Simulation summary

Task: estimate the EAM (force field) result for the (010) face of MoAg (space group P2_1/m, No. 11) (12.3 Å thick film) (remark: doubtful).
Answer: surface energy per unit area 1.54 J/m2

Q: What does MACE-MPA-0 (machine-learned potential) give for Mg2Cd3ZnO6 (space group C2/m, No. 12)?
A: The volume is 11.7 A^3/atom.

Task: estimate the PBE+D3(BJ) result for a two-dimensional crystal of Sn4S3Se5 (space group Pm, No. 6) (2L).
Answer: average nearest-neighbor distance 2.651 Å, thickness excluding van der Waals radii 9.247 Å and mean spacing of neighbouring layers 5.975 Å

Task: estimate the DFT (LDA) result for Hg_In (site 3 of 3) in In3GaS6 (space group R3, No. 146) (1 out of 9).
Answer: calculated HOMO-LUMO gap 0.000 eV